{"formula": "(101̄7) BiNi₂InO₆ surface", "sg": "R3", "xc": "r2SCAN", "E_surf [J/m2]": 1.21}
{"formula": "(112) HfNb₂Mo surface", "sg": "Immm", "xc": "r2SCAN", "electron work function [eV]": 4.48}
{"formula": "Ni₁₃Ga₉", "sg": "C2/m", "xc": "r2SCAN", "remark": "−0.41 eV on another face", "meta-GGA (r2SCAN) adsorption energy for *N [eV]": -0.09}
{"formula": "(210) BiPdS surface", "sg": "P2₁3", "xc": "r2SCAN", "E_surf [J/m2]": 0.71}
{"formula": "(101̄0) Co₃Ga surface", "sg": "P6₃/mmc", "xc": "r2SCAN", "E_surf [J/m2]": 1.43}
{"formula": "Ga₂ZrCl₆", "sg": "P2₁/c", "xc": "HSE06", "theoretical energy band gap [eV]": 3.41}
{"formula": "Bi₁₆O₁₆(SO₃)₇(SeO₃)", "sg": "P1", "xc": "HSE06", "V/N [Å³/atom]": 14.5}
{"formula": "CdAl₄As₄S", "sg": "Cm", "xc": "r2SCAN", "V/N [Å³/atom]": 23.2}
{"formula": "Zn4SeS3", "sg": "R3m", "xc": "QSGW with the vertex", "Eg (QSGW with vertex corrections) [eV]": 3.45, "vertex-corrected QSGW direct band gap [eV]": 3.45}
{"formula": "VNiAl", "sg": "P4mm", "xc": "r2SCAN", "remark": "the magnetic order is undecided", "maximum local magnetic moment [μ_B]": 1.42, "magnetisation μ0M [T]": 0.22, "modulus of the electron spin polarization P(EF) [%]": 8, "energy change from FM to the most stable non-FM ordering [meV per magnetic atom]": 1}
{"formula": "Fe38O39", "sg": "P-1", "xc": "r²SCAN+U", "modulus of elasticity in shear [GPa]": 62, "Young modulus [GPa]": 167}
{"formula": "Gd₂OsAg", "sg": "P4/mmm", "xc": "r2SCAN", "V/N [Å³/atom]": 22.4}
{"formula": "Fe3Co4Al", "sg": "Im-3m", "xc": "r2SCAN", "formation enthalpy [eV atom⁻¹]": -0.29}
{"formula": "Mg4Te3Se", "sg": "P-4m2", "xc": "r2SCAN", "electronic contribution to the dielectric constant from r2SCAN": 4.83}
{"formula": "Ti₅Si", "sg": "R32", "case": "interstitial oxygen", "xc": "r2SCAN", "binding energy of an extra oxygen atom to the host lattice [eV]": 4.82, "ΔV_rel(O_i) [Å3]": 11.1, "net spin moment change of the simulation cell after inserting one oxygen atom [μ_B]": 0.00}
{"formula": "CdZn₄Te₅", "sg": "P3m1", "xc": "r²SCAN+rVV10", "ionisation energy of a hydrogen-like donor [meV]": 16.1, "donor Bohr radius [Å]": 44.0, "static relative permittivity εr screening a point charge": 10.1}
{"formula": "Ga4GeAs2S", "sg": "I-42m", "xc": "the study of doping limits (r²SCAN+rVV10, against HSE06's band edges)", "depth of the n-type pinning level below the bottom of the conduction band [eV]": 0.76, "Fermi-level limit for hole doping, measured upward from the top of the valence band [eV]": 0.42}
{"formula": "SrLaGa3O7", "sg": "Cmm2", "xc": "r2SCAN", "V/N [Å³/atom]": 14.4}
{"formula": "Sb₃O₄F", "sg": "P2₁/c", "xc": "r²SCAN+rVV10", "V/N [Å³/atom]": 17.3}
{"formula": "BiRu2O6", "sg": "P-31m", "case": "(10-11) surface", "xc": "r2SCAN", "E_surf [J/m2]": 0.83}
{"formula": "Y4InN3", "sg": "P63/mmc", "xc": "r2SCAN", "modulus of elasticity in shear [GPa]": 80, "Young modulus [GPa]": 195}
{"formula": "Cu₂ZnIn₂S₅", "sg": "Cm", "xc": "r2SCAN", "electronic contribution to the dielectric constant from r2SCAN": 8.03}
{"formula": "Ba₂Mg(AsO₄)₂", "sg": "P2₁/c", "xc": "SCAN", "V/N [Å³/atom]": 15.7}
{"formula": "(103) Tm₃AsS₂ surface", "sg": "Immm", "xc": "r2SCAN", "remark": "on (103), N next to Tm, H to As and Tm", "r²SCAN barrier height ΔE‡ for dissociating adsorbed NH₃ [eV]": 1.51, "dissociative adsorption barrier of gas-phase NH₃ (r2SCAN) [eV]": 0.59, "r2SCAN saddle-point energy for NH₃ dissociation [eV]": 0.587}
{"formula": "(100) half-Heusler YPdSb surface", "sg": "F4̄3m", "xc": "r²SCAN+rVV10", "electron affinity Eea calculated with a semilocal XC functional [eV]": 3.41, "ionization energy (IE) calculated with a semilocal XC functional [eV]": 3.69}
{"formula": "In7CrAs8S32", "sg": "C2", "xc": "r²SCAN+rVV10", "remark": "the magnetic order is undecided", "net spin moment [μB per atom]": 0.06}
{"formula": "CuCoO₂ delafossite", "xc": "r2SCAN", "theoretical smallest direct band-gap energy Eg,dir [eV]": 1.56}
{"formula": "Tb5SnTe4", "sg": "I4/m", "xc": "r²SCAN+rVV10", "formation enthalpy [eV atom⁻¹]": -1.51}
{"formula": "HfZrAs", "sg": "Pnma", "xc": "r2SCAN", "crystallographic density Dx [g cm⁻³]": 9.76, "decomposition energy ΔEd (compound minus competing phases) [meV per atom]": 16, "cohesive energy [eV atom⁻¹]": 5.95, "density of states at the Fermi energy [per eV per atom]": 0.68}
{"formula": "calcium-ferrite-type CaGa2O4", "sg": "Pnma", "xc": "r2SCAN", "theoretical smallest direct band-gap energy Eg,dir [eV]": 4.13}
{"formula": "HgCd₄Ga₂Se₈", "sg": "P2", "case": "neutral gallium monovacancy, Ga-rich limit", "xc": "r²SCAN+rVV10", "E_form [eV]": 3.63}
{"formula": "CuSn₂As₃", "sg": "Cc", "xc": "r2SCAN", "crystallographic density Dx [g cm⁻³]": 5.69, "decomposition energy ΔEd (compound minus competing phases) [meV per atom]": -51, "cohesive energy [eV atom⁻¹]": 3.25, "density of states at the Fermi energy [per eV per atom]": 0.02}